Simulation summary

Ta4BeB3 (Pmm2) was studied in r²SCAN, where its bulk modulus equals 275 GPa.
Ca₃MoO₆ (#148) was studied in r²SCAN, where its bulk modulus equals 117 GPa.
Within r2SCAN+rVV10, AgCd₈Zn₇Sn₁₆Sb₃₂ (#81) is found to have a bulk modulus of 47 GPa.
LiCoAs (#129) was studied in PBEsol, where its bulk modulus equals 71 GPa.
Within r²SCAN, LaCu2 (P6/mmm) is found to have a bulk modulus of 72 GPa.
Cr5(PO4)4 (P-1) was studied in r2SCAN+U+rVV10, where its bulk modulus equals 92 GPa.
Zr4TaN4 (I4/m) was studied in r²SCAN, where its bulk modulus equals 244 GPa.
Within PBEsol, PdSc₇Hf₁₆N₁₆ (#69) is found to have a bulk modulus of 177 GPa.